Calculated properties

TaRuZnNi (Pmmm) by GGA-PBEsol => bulk modulus B0 225 GPa
HfTiGe (Ima2) by HSE12s => bulk modulus B0 145 GPa
Zr4AlC2Sb (P-6m2) by MACE-MPA-0 (machine-learned potential) => bulk modulus B0 149 GPa
PbSi2Ge (Cm) by PET-OMAD-S (machine-learned potential) => bulk modulus B0 57 GPa
MgTl2Cl4 (C2/m) by GGA-PBEsol => bulk modulus B0 18 GPa
CaSc2Pt3 (P4/mmm) by HSE06 hybrid DFT => bulk modulus B0 101 GPa
Sb3GaS3Se3 (R3) by SevenNet-l3i5 (machine-learned potential) (remark: doubtful: it relaxed to a cell whose proportions differ from the given one's by over 8%) => bulk modulus B0 18 GPa
MgPbZnSnTe4 (P2/m) by GGA-PBEsol => bulk modulus B0 50 GPa
Rb2SnH6 (P-3m1) by MACE-MPA-0 (machine-learned potential) => bulk modulus B0 17 GPa
YTiPO (P4/nmm) by SevenNet-l3i5 (machine-learned potential) => bulk modulus B0 91 GPa
Cu2HgCl2Br2 (C2) by GGA-PBEsol => bulk modulus B0 17 GPa
Ta2WNi (P4/mmm) by SevenNet-l3i5 (machine-learned potential) => bulk modulus B0 225 GPa
Ga3SeS2 (P-1) by rVV10 (remark: doubtful: it relaxed to a cell whose proportions differ from the given one's by over 8%) => bulk modulus B0 33 GPa
FrCs3At4 (Im-3m) by HSE06 hybrid DFT => bulk modulus B0 10 GPa
VZn3 (P63/mmc) by GGA-PBEsol => bulk modulus B0 127 GPa
Ta2Pd3Ru3Si4 (I4/mmm) by GGA-PBEsol => bulk modulus B0 235 GPa